We ran r2SCAN+rVV10 on a surface Si atom (bonded to 3 Si, and to O of the adsorbate; 0.4 Å below the adsorbate-free surface's top heavy atom) beside intact adsorbed CF3COOH on bare Si(100), with buckled dimers (p(2×2)) (coverage 0.85 per nm²) (remark: at best metastable, as a reacted form is lower) and found that its minimum Si–Si bond length is 2.34 Å, its maximum Si–Si bond length is 2.35 Å and its r(Si_surf–O_ads) is 1.72 Å.